With r²SCAN+U, we obtain for a random solid solution of Ba3Mn1.5V0.5O8 (R-3m, No. 166) a mean sizes of spin moments in atomic spheres (Mn) of 1.53 μB.